Simulation summary

We ran HISS on V_O plus 2 N replacing 2 neighboring O, near the a-La₂O₃/a-SiO₂ heterointerface (z = 0.5 Å into amorphous La₂O₃, with z = 0 at interface 1) (remark: one site in one model; involves a charge at which the stack's own anions bond to each other; the same calculation in HSE06 missed its lab check) and found that its (+3/+2) charge transition level above the VBM of amorphous La₂O₃ is 0.43 eV and its (+2/0) charge transition level above the VBM of amorphous La₂O₃ is 1.78 eV. When a Zn–As defect pair (ZnGa–AsN) in GaN (ground-state configuration in each charge state) is calculated with DD-r2SCAN (remark: the spin is unsure; not checked against measurements), the (+/0) defect level above the top of the valence band is 0.63 eV, the pressure dependence of the (+1/0) level above E_V, d(E_T − E_V)/dP is 3 meV/GPa and the rate of change with pressure of E_C − E_T for the (+1/0) level is 35 meV/GPa. We ran DFT (r2SCAN) on a Ga atom (bonded to 4 O; to 5 O without the defect; 2.42 Å from the defect) at an O vacancy (charge +2; the missing O was bonded to 3 Ga; nearest metals Ga at 1.8 Å, Ga at 2.4 Å, Ga at 2.6 Å, Ga at 2.9 Å and Ga at 3.3 Å) in amorphous GaZnO_x (Ga/Zn = 5/1) (remark: such values missed their lab check; a learned potential made the glass; includes a lasting rearrangement of the glass) and found that its ⁷¹Ga quadrupolar coupling constant C_Q is -23.1 MHz and its η (EFG) is 0.86. When La-doped polar orthorhombic ZrO₂ (Pca2₁) with La on 6.25% of cation sites and charge-compensating vacancies on 1.56% of O sites ((001) film under 0% biaxial strain, one quasirandom Zr₃₀La₂O₆₃ supercell, lowest of the unconstrained polarization-reversal paths found, 32 f.u. reversed) is calculated with DFT (LDA) (remark: not checked against measurements), the switching barrier E_b is 19.2 meV per formula unit. We ran RPBE on rescaled r2SCAN geometries on Cl in an interstitial position (Clᵢ) in AlTi [P4/mmm] (1 bar Cl₂ atmosphere, in the absence of compound formation) (remark: not checked against measurements; run without spin, though r2SCAN would give the crystal moments) and found that its common logarithm of the equilibrium Cl-to-host atom ratio in solid solution at 100 °C is -36.6, its common logarithm of the equilibrium Cl-to-host atom ratio in solid solution at 400 °C is -22.5 and its common logarithm of the equilibrium Cl-to-host atom ratio in solid solution at 800 °C is -15.9. We ran r2SCAN with semicore states on an O atom (bonded to 2 In and 2 Ga at 1.86 to 2.18 Å) in amorphous In-Ga-Zn oxide (In:Ga:Zn = 3:2:1) (defect-free, quenched sample 5) (remark: such values missed their lab check; a learned potential made the glass) and found that its ¹⁷O quadrupole coupling constant (C_Q) is -1.96 MHz. When an ordered monolayer of the carboxylic acid C12H24O2 (R-COOH → RCOO* + ½ H2, R = undecyl) on clean RuAl(110) surface (molecular coverage 5.32 nm⁻², 2 per periodic cell) is calculated with optB88-vdW on rev-vdW-DF2 geometries (remark: not checked against measurements; r2SCAN+rVV10's magnetism here may be an artefact; noisy by about 0.05 eV), the substrate workfunction (WF) before SAM deposition is 4.91 eV. We ran DFT-PBEsol on a GaInSe₂Te monolayer of the α-In₂Se₃ structure type, stacked Se-Ga-Te-In-Se upward from the bottom (AbCaB structure with sixfold metals and centred central anion on the polar form's lattice, measured from the polar form whose fourfold metal lies below) (remark: not checked against measurements; rough, as the gap is nearly or fully closed; the gap closes away from the polar form, so it's sensitive to the k-mesh) and found that its ΔE relative to the polar phase is 144.10 meV per 5-atom cell. We ran HSE06-D3(BJ)//r2SCAN+rVV10 with a CCSD(T) cluster correction on the etch step (*O)3SiF + HF(g) → (*O)2SiF2 + *OH (HF breaking the Si-O back bond, with a neighbouring group of the surface as the proton's relay) on NH₂-terminated α-cristobalite SiO₂(101) at 4.9 NH₂ nm⁻² (computational cell spanning 1.63 nm² in the surface plane) (remark: not checked against measurements; the surface is metastable, as it has a lower form) and found that its ΔE_ads prior to reaction (< 0 when bound) is -0.61 eV and its relative energy of the product (separated reactants = 0) is -0.24 eV. We ran harmonic transition-state theory on optB88-vdW//rev-vdW-DF2 on the dissociation of adsorbed SiCl₂OCH₃ into adsorbed CH₃O and SiCl₂ on Si-terminated ZrSi₂(021) (lattice parameters c < a < b) (remark: the same calculation in rev-vdW-DF2 missed its lab check on barriers) and found that its 200 °C forward rate constant, log10(k/s⁻¹) is 1.6, its 300 °C forward rate constant, log10(k/s⁻¹) is 3.5, its 400 °C forward rate constant, log10(k/s⁻¹) is 4.9 and its log10 k_b (s⁻¹ per site, unit coverages) at 300 °C is 1.9. When gaseous P(OH)(OiPr)2 (name: hydroxydiisopropoxyphosphine) is calculated with ωB97X-D3(BJ), the center-to-ligand d_min(P–O) is 1.622 Å, the longest center-to-ligand P–O distance is 1.638 Å, the min ∠O-P-O is 97 deg and the max. bond angle O-P-O is 103 deg. We ran a mean-field microkinetic model on RPBE//rev-vdW-DF2 (worse than guessing on published processes) on thermal atomic layer deposition of Pt on Pt(111) using Pt(CH3)3Cp followed by O₂ (doses: 10 Pa for 2 s then 100 Pa for 10 s, with 5 s purges) (remark: this model missed its lab check; the precursor already loosens a ligand as it lands; the model has no sink for the precursor's carbon, so any that stays limits growth; no growth of Pt; that may be false, as this functional puts deposition too far uphill) and found that its net growth per cycle of platinum at a deposition temperature of 100 °C is 0.00 atoms/nm² and its net growth per cycle of platinum at a deposition temperature of 200 °C is 0.00 atoms/nm². We ran DD-PBE0 on r2SCAN geometries on an additional cobalt atom in the amorphous Zn₂SiO₄ matrix (charge 0 e, most stable site in each amorphous cell, cell-averaged) (remark: not checked against measurements; a learned potential made the glass; charge or spin leaves the guest in some cells; an electronic state is unsure; this method may prefer other sites) and found that its dissolution energy with respect to a free Co atom is -2.38 eV. When an antiparallel bilayer of CdI2-type ZnBr2 on GaSe in AbbA CbA stacking (atomic planes listed from the bottom, A/B/C for anions, layers strained to share one in-plane unit cell) is calculated with optB86b-vdW (remark: not checked against measurements; sensitive to the choice of valence shells), the relative energy ΔE referenced to AbbA BaC stacking is -1.58 meV per unit cell and the interlayer spacing d (between the facing atomic planes) is 3.240 Å. When an O atom (bonded to 1 In, 1 Ga and 1 Zn; 2.81 Å from the defect) at an O vacancy (charge 0; the missing O was bonded to 2 In and 2 Zn; nearest metals Zn at 1.4 Å, In at 1.8 Å, Zn at 2.3 Å, In at 3.1 Å and Zn at 3.2 Å) in amorphous In-Ga-Zn oxide (In:Ga:Zn = 1:3:2) is calculated with DFT (r2SCAN) (remark: not checked against measurements; a learned potential made the glass; with the core hole its sign may differ), the initial-state O 1s core-level shift (CLS) from the mean O binding energy in the defect-free film is -0.09 eV and the O 1s binding energy shift in the initial-state approximation, relative to the same atom without the defect is -0.10 eV. When a surface O atom (bonded to H and Al, and to In of the adsorbate; 0.5 Å below the adsorbate-free surface's top heavy atom) beside the adsorbed product of the step O-H* + InMe3 → O-InMe2* + CH4 on amorphous Al2O3 with 7.2 OH per nm² (coverage 0.90 per nm²) is calculated with PBEsol ΔSCF on r2SCAN+rVV10 geometries (remark: its lab check passed, but had no case like this; one small patch, and a learned potential made the glass; the surface is metastable, as it has a lower form; the product may have lower forms), the O 1s core-level binding energy (CLBE, from the surface's pre-adsorption vacuum level, aligned to one measured peak) is 537.25 eV and the ΔE_B(O 1s) relative to the substrate line is 1.21 eV. We ran LAK on r2SCAN geometries on an O atom (bonded to 3 In and 1 Ga at 1.86 to 2.32 Å) in amorphous multicomponent oxide with In, Ga and Zn cations in a mole ratio of 1:2:1 (defect-free, melt-quenched sample 5) (remark: such values missed their lab check; a learned potential made the glass; the sign means little, as η is near 1) and found that its ¹⁷O quadrupole coupling constant (C_Q) is -2.35 MHz. We ran r2SCAN molecular dynamics on the recoil ejection of Cl from the surface of clean Cu(100) + 7.9 Cl/nm² (momentum imparted along the outward normal to the topmost atom, Cl, held to the surface by 4 Cl-Cu bonds, 1.01 nm² surface cell at 0 K) (remark: this method missed its lab check on differences between elements' cohesive energies; the fragment may still share charge with the slab where its flight was stopped; from the kinematics of one elastic head-on hit from behind, so not a sputtering threshold) and found that its E_min for He ions to deliver the threshold recoil is 9.36 eV, its E_min for Ne ions to deliver the threshold recoil is 3.69 eV, its E_min for Ar ions to deliver the threshold recoil is 3.42 eV, its E_min for Kr ions to deliver the threshold recoil is 4.08 eV, its E_min for Xe ions to deliver the threshold recoil is 5.10 eV and its minimum electron kinetic energy needed to reach the recoil threshold is 52.4 keV. We ran r2SCAN+rVV10//rev-vdW-DF2 on the reaction 1/2 [ScCl3]2(g) + 4 SiH4(g) → ScSi(s) + 3 SiH3Cl(g) + 7/2 H2(g) (remark: this method missed its lab check, putting depositions too far uphill) and found that its ΔE_el for the reaction is 1.26 eV, its ΔG_rxn (200 °C, each gas at 1 bar) is 0.17 eV, its ΔG_rxn (300 °C, each gas at 1 bar) is -0.04 eV and its ΔG_rxn (400 °C, each gas at 1 bar) is -0.25 eV. When Fe in an interstitial position (Feᵢ) in cristobalite-like GeSe₂ [I4̄2d] is calculated with hybrid DFT (HSE06) (remark: a lower state may be missing; this method missed its lab check on levels), the zero-phonon transition energy for electron capture by the q = +2 defect is 1.39 eV, the E_rel (e⁻ capture at q = +2) is 0.17 eV, the average vibrational quantum for electron capture by a centre of charge +2 is 24 meV, the Huang–Rhys factor (lower bound) for electron capture in the +2 charge state is 7.0, the classical energy barrier to non-radiative electron capture by the defect in charge state +2 is 2.23 eV and the vertical emission energy for radiative electron capture by the +2 state is 1.22 eV. We ran DFT-PBEsol on the band of the O-H stretch of hydrogen-bonded OH bonded to two Hf (one mode per cell) at the reacting site before the step O-H* + Ru(EtCp)(dmpd) → O-Ru(EtCp)* + Hdmpd (dmpd = 2,4-dimethylpentadienyl) on hydroxylated monoclinic HfO2(-111), with 2.3 terminal OH and 2.3 bridging OH per nm² (1.3 nm² cell) (remark: not checked against measurements) and found that its surface-normal component of the infrared intensity per cell is 47 km/mol. When an O atom (bonded to 1 In and 3 Zn; 3.12 Å from the defect) at an O vacancy holding one H (charge +1; as H on metal; the missing O was bonded to 2 In and 2 Zn; nearest metals Zn at 2.0 Å, Zn at 2.0 Å, In at 2.2 Å, In at 2.9 Å and Zn at 3.2 Å) in amorphous InZnO_x (In/Zn = 1/5) is calculated with DFT (r2SCAN) (remark: such values missed their lab check; a learned potential made the glass), the ¹⁷O quadrupole coupling constant (C_Q) is 1.93 MHz and the η (EFG) is 0.34. When a Ga atom (bonded to 4 O; 3.25 Å from the defect) at an O vacancy holding one H (charge +1; as H on metal; the missing O was bonded to 3 In; nearest metals In at 2.0 Å, In at 2.1 Å, In at 2.3 Å, Zn at 2.8 Å and Ga at 3.3 Å) in amorphous multicomponent oxide with In, Ga and Zn cations in a mole ratio of 3:1:1 is calculated with DFT (r2SCAN) (remark: such values missed their lab check; a learned potential made the glass; includes a lasting rearrangement of the glass), the ⁷¹Ga quadrupolar coupling constant C_Q is -17.5 MHz and the η (EFG) is 0.88. We ran LAK on r2SCAN geometries on S-doped InN (P63mc, 1.39% of N sites substituted, 4.5×10²⁰ cm⁻³) (neutral dopants arranged periodically, fixed undoped r2SCAN cell, without spin-orbit interaction) (remark: not checked against measurements) and found that its rigid-band E_F − E_CBM of the pure host at equal electron concentration is 1.178 eV and its N(E_F) of the undoped host with rigid bands filled to the same electron concentration is 1e+21 per eV per cm³.